Simulation summary

V2Ti2ZrN5 [I4/mmm, no. 139], (110) slab, 6.4 Å film
functional: DFT (PBEsol)
surface energy γ: 1.29 J/m2

In3ZrHf2 [Cmmm, no. 65], (010) slab, 19.7 Å film
functional: SOGGA
remark: doubtful: it includes the strain energy of another functional's geometry
surface energy γ: 1.60 J/m2

Mo2V5 [C2/m, no. 12], (100) slab, 4.5 Å film
functional: vdW-DF2
remark: doubtful: it includes the strain energy of another functional's geometry
surface energy γ: 2.50 J/m2

MoZr2Ge2 [P4/mbm, no. 127], (100) slab, 10.2 Å film
functional: hybrid DFT (HSE06)
remark: doubtful: it includes the strain energy of another functional's geometry
surface energy γ: 2.51 J/m2

Be2MgN2 [P-3m1, no. 164], (10-11) slab, 13.6 Å film
functional: WC
remark: doubtful: it includes the strain energy of another functional's geometry
surface energy γ: 1.22 J/m2

alpha-V2O5, (100) slab, 5.3 Å film
functional: DFT (LDA)
remark: doubtful: it includes the strain energy of another functional's geometry
surface energy γ: 0.54 J/m2

Zn2AgAu2Sr [P-3m1, no. 164], (10-10) slab, 7.7 Å film
functional: DFT (LDA)
remark: doubtful: it includes the strain energy of another functional's geometry
surface energy γ: 1.21 J/m2

MoPAs [C2/m, no. 12], (110) slab, 11.8 Å film
functional: hybrid DFT (HSE06)
remark: doubtful: it includes the strain energy of another functional's geometry
surface energy γ: 1.47 J/m2

PdCo5 [P-3m1, no. 164], (10-10) slab, 13.1 Å film
functional: DFT (PBEsol)
surface energy γ: 2.37 J/m2

RuTiSi [Pnma, no. 62], (100) slab, 12.1 Å film
functional: DFT (r2SCAN)
surface energy γ: 2.73 J/m2

CoMn5 [Cmmm, no. 65], (100) slab, 7.0 Å film
functional: DFT (PBEsol)
remark: doubtful
surface energy γ: 3.73 J/m2

Mn3B2 [P4/mbm, no. 127], (101) slab, 3.8 Å film
functional: hybrid DFT (HSE06)
remark: doubtful: it includes the strain energy of another functional's geometry
surface energy γ: 2.31 J/m2

GaCuPdLa [R3m, no. 160], (11-20) slab, 8.7 Å film
functional: HSE12s
remark: doubtful: it includes the strain energy of another functional's geometry
surface energy γ: 1.11 J/m2

CsCl-type ThSb, (110) slab, 10.8 Å film
functional: PET-MAD-S 1.6 (machine-learned potential)
surface energy γ: 0.75 J/m2

ZnNiRh4 [C2/m, no. 12], (010) slab, 11.8 Å film
functional: PET-OMat-S (machine-learned potential)
surface energy γ: 2.33 J/m2

GaNi2V [P4/mmm, no. 123], (110) slab, 5.6 Å film
functional: PET-OMat-S (machine-learned potential)
surface energy γ: 1.86 J/m2

Ti5NbCo4 [P4/mmm], (110) surface, 8.3 Å film
functional: DFT (PBEsol)
surface energy γ: 2.06 J/m2

AlNb5 [Cmmm, no. 65], (010) slab, 6.8 Å film
functional: PET-MAD-S 1.6 (machine-learned potential)
surface energy γ: 2.57 J/m2

Pt4Mo [I4/mmm, no. 139], (110) slab, 3.9 Å film
functional: PET-OMAD-S (machine-learned potential)
surface energy γ: 2.35 J/m2

ZnZrSc2 [P4/mmm, no. 123], (110) slab, 6.8 Å film
functional: DFT (r2SCAN)
surface energy γ: 1.41 J/m2

Mo2As3 [P21/m, no. 11], (001) slab, 8.6 Å film
functional: r2SCAN+rVV10
remark: doubtful: it includes the strain energy of another functional's geometry
surface energy γ: 1.61 J/m2

SnGeSiO6 [P312, no. 149], (11-20) slab, 7.2 Å film
functional: rigid-ion Morse (force field)
surface energy γ: 1.79 J/m2

Pb2Lu [I4/mmm, no. 139], (101) slab, 10.9 Å film
functional: DFT (r2SCAN)
surface energy γ: 0.66 J/m2

ordered Ba0.5Ca0.5Au [P4/mmm, no. 123], (110) slab, 10.6 Å film
functional: r2SCAN+D4
surface energy γ: 0.64 J/m2